Simulation summary

[PET-OMat-S (machine-learned potential)] HfCr5Ga2 (space group No. 115) (remark: without LO-TO splitting): highest Γ-point phonon frequency = 326 cm⁻¹